Calculated properties

With HISS, we obtain for RhTi2 (space group I4/mmm, no. 139) (-1.2% equibiaxial strain in (001)) (remark: without LO-TO splitting) a maximum zone-center phonon frequency (no LO-TO splitting) of 386 cm-1. With vdW-DF2, we obtain for gamma′-AlNi3 (space group Pm-3m, no. 221) (uniaxial strain ε = +1% along [001]) (remark: without LO-TO splitting) a maximum zone-center phonon frequency (no LO-TO splitting) of 285 cm-1. Calculations on Cd3Pt2Sr (space group P6/mmm, no. 191) with HSE06 (remark: without LO-TO splitting) yield a maximum zone-center phonon frequency (no LO-TO splitting) of 197 cm-1. With MACE-MPA-0 (machine-learned potential), we obtain for Ge4IrPd (space group P4/mmm, no. 123) (with the lattice vectors of IrNiGe4) (remark: without LO-TO splitting) a maximum zone-center phonon frequency (no LO-TO splitting) of 223 cm-1. Calculations on B2BaMgO5 (space group C2, no. 5) with PBEsol (remark: without LO-TO splitting) yield a maximum zone-center phonon frequency (no LO-TO splitting) of 1357 cm-1. With LDA, we obtain for O4SiTi (space group Cmmm, no. 65) (remark: without LO-TO splitting) a maximum zone-center phonon frequency (no LO-TO splitting) of 874 cm-1. With r2SCAN, we obtain for AgInSe3Zn (space group Cm, no. 8) (remark: without LO-TO splitting) a maximum zone-center phonon frequency (no LO-TO splitting) of 229 cm-1. Calculations on TiW4 (space group I4/m, no. 87) with r2SCAN (remark: without LO-TO splitting) yield a maximum zone-center phonon frequency (no LO-TO splitting) of 296 cm-1. With r2SCAN, we obtain for AsCdGeSb (space group Cc, no. 9) (with the lattice vectors of CdSnAsSb) (remark: without LO-TO splitting) a maximum zone-center phonon frequency (no LO-TO splitting) of 210 cm-1. With PBEsol, we obtain for RuAl2 (space group I4/mmm) (remark: without LO-TO splitting) a maximum zone-center phonon frequency (no LO-TO splitting) of 447 cm-1. Calculations on ordered Zr0.5Ti0.5Ta2Mo3 (space group C2/m, no. 12) with PBEsol (remark: without LO-TO splitting) yield a maximum zone-center phonon frequency (no LO-TO splitting) of 255 cm-1. Calculations on FPdS2 (space group C2221, no. 20) with PBEsol (remark: without LO-TO splitting) yield a maximum zone-center phonon frequency (no LO-TO splitting) of 575 cm-1. With PBEsol, we obtain for ordered MgS0.5Te0.5 (space group R3m, no. 160) (remark: without LO-TO splitting) a maximum zone-center phonon frequency (no LO-TO splitting) of 369 cm-1. With PBEsol, we obtain for AgBr8CuGa2 (space group C2, no. 5) (under 3 GPa pressure) (remark: without LO-TO splitting) a maximum zone-center phonon frequency (no LO-TO splitting) of 280 cm-1. With PET-OMat-S (machine-learned potential), we obtain for AgMnO2 (space group C2/m, no. 12) (+2% biaxial (100) strain at constant perpendicular cell length) (remark: not the ground state; without LO-TO splitting) a maximum zone-center phonon frequency (no LO-TO splitting) of 556 cm-1. With r2SCAN, we obtain for Ti4PtAg (space group P4/mmm) (remark: without LO-TO splitting) a maximum zone-center phonon frequency (no LO-TO splitting) of 319 cm-1.